Computed values

Within r²SCAN+rVV10, the (001) surface of BaW4N5 (P4/mmm) is found to have a work function of 1.82 eV.